Computed values

| Crystal | Space group | Case | Functional | Remark | Result |
|---|---|---|---|---|---|
| Tl-1201 (Sr2CuTlO5) | P4/mmm | - | DFT-PBE | doubtful | electronic DOS in a window of about ±0.2 eV centered on the Fermi energy 0.382 states/eV per atom |
| SnHfO4 | Pnc2 | - | AM05 | - | volume 12 Å3/atom |
| PbO | - | atomically thin sheet, in-plane uniaxial ε = -1.2%, ⊥ shortest lattice translation | DFT-PBE | - | electron affinity (EA) 2.0 eV |
| Ba2TiNbO6 | P-3m1 | - | SevenNet-0 (machine-learned potential) | - | lowest zone-centre optic mode frequency (negative when imaginary) -81.20 1/cm |